| Formula | Space group | Functional | Result |
|---|---|---|---|
| rhombohedral Na<sub>4</sub>ZnP<sub>2</sub> | R-3m, no. 166 | DFT (PBEsol) | bulk modulus 26 GPa |
| orthorhombic LaYAl<sub>2</sub> | Amm2, no. 38 | r2SCAN meta-GGA | density 4.191 g/cm³; mean distance to the nearest neighbour 2.937 Å; lattice constant a 4.269 Å; lattice constant b 4.548 Å; lattice constant c 11.50 Å |
| Ca2AuP | Fm-3m | r2SCAN meta-GGA | hole mass (harmonic mean over directions) 0.106 m_e |
| Li7O2I3 | I4/mmm | DFT (PBEsol) | energy of formation -1.60 eV per atom |